Compound  Symmetry  Method  Remark  Result
monoclinic Sc4N  C2/c, no. 15  r2SCAN+rVV10  -  largest atomic moment 0.18 μB; magnetisation 0.00 T; size of the spin polarisation at Fermi level 0.00 %; lead of parallel spins over the best other order -5 meV per magnetic atom
orthorhombic TiFeSi  Pnma, no. 62  r²SCAN  -  largest atomic moment 2.21 μB; magnetisation 0.58 T; size of the spin polarisation at Fermi level 48 %; lead of parallel spins over the best other order 23 meV per magnetic atom
trigonal Rb24La7VSb16O48  P-3m1, no. 164  r²SCAN  the magnetic order is undecided  largest atomic moment 1.62 μB; magnetisation 0.01 T
Mn2Fe3Ga3  Pmmm  r²SCAN  -  largest atomic moment 3.16 μB; magnetisation 1.52 T; size of the spin polarisation at Fermi level 19 %; lead of parallel spins over the best other order 34 meV per magnetic atom